First-principles data

| Compound | Symmetry | System | Method | Remark | Electronic DOS in a window of about ±0.4 eV centered on the Fermi energy [states/eV per atom] |
|---|---|---|---|---|---|
| ordered Hf0.5Ti0.5WSi2 | Pm | point defect Mo_{Ti}, 1 out of 4 | DFT-HSE06 | - | 0.256 |
| Mg4Au2Ag3 | P-3m1 | point defect Hg_{Ag} (14-fold site), 1 out of 12 | MS0 | doubtful | 0.256 |